transition-state theory on r²SCAN+rVV10 run on bare Mo(110), MoCl5 adsorbed on a full inhibitor layer of hexafluoroacetylacetone (enol) (bound by Hhfac → C5HO2F6* + ½ H2; 2.6 per nm²), 1.54 nm² cell, gas at 10 Pa (remark: not checked against measurements; the adsorbed precursor has a lower state, perhaps behind a barrier; with estimated vibrations) finished: log10 of the equilibrium fractional coverage by the intact molecule at 400 °C, ignoring reactions = -9.2
PBEsol + non-self-consistent spin-orbit coupling on rescaled r²SCAN geometries run on wolfram (space group Im-3m), freestanding (110) thin film (t = 0.67 nm), 3 atomic layers, with 7 O atoms/nm² adsorbed in an ordered layer on the top face, 300 K, current along [1-1-1] (remark: not checked against measurements) finished: ballistic conductance per unit width = 7.63 G₀/nm, Sharvin conductance per unit area = 0.883 ×10¹⁵ S/m², ballistic conductance per area normalized to the bulk value = 1.02, σ/σ_bulk in the constant relaxation time approximation with τ = τ_bulk = 0.589, ballistic conductance normalised by that of the bare film for the same transport direction = 0.646
rev-vdW-DF2 run on Cl2 adsorbed on bare Ti(0001), coverage 0.84 per nm², reacted: split into 2 × Cl (on Ti), 1 Cl-Cl bond opened (remark: the program warned about an electronic state) finished: min. d(Cl–Ti), adsorbate Cl to surface Ti = 2.46 Å
r²SCAN run on monoclinic hafnium dioxide, O interstitial (O_i), charge +2 (remark: such values missed their lab check, which had only other elements; the frozen core may make Hf's shifts 10 to 20% too large) finished: ΔEB(Hf 4f) w.r.t. perfect bulk (initial-state approx., 1 atom, 2.3 Å from defect center) = 0.77 eV, ΔEB(Hf 4f) w.r.t. perfect bulk (initial-state approx., 1 atom, 2.6 Å from defect center) = 0.45 eV, Hf 4f binding-energy shift from the defect-free crystal in the initial-state approximation (average of 2 atoms 3.0 Å from the defect center) = 0.62 eV, ΔEB(Hf 4f) w.r.t. perfect bulk (initial-state approx., 1 atom, 3.1 Å from defect center) = 0.43 eV